Calculated properties

Compound & Space group & Case & Theory & Remark & Result \\
\hline
Lu2ZnNi2 & Immm & -4.5% uniaxial strain along [100] & PET-OMat-S (machine-learned potential) & - & energy relative to the unstrained structure 8.385 meV atom⁻¹; uniaxial stress σ (positive in tension) -2.899 GPa \\
Pb1 S3 Sn1 Zn1 & P3m1 & - & PET-OMAD-S (machine-learned potential) & doubtful: the cell is unstable against strain in DFT & Voigt–Reuss–Hill shear modulus 17.85 GPa; isotropic Young's modulus in the Voigt–Reuss–Hill (VRH) scheme 48.93 GPa; elastic tensor component C$_{11}$ 76.12 GPa; elastic tensor component C$_{12}$ 57.71 GPa; elastic tensor component C$_{13}$ 49.93 GPa; elastic tensor component C$_{33}$ 102.3 GPa \\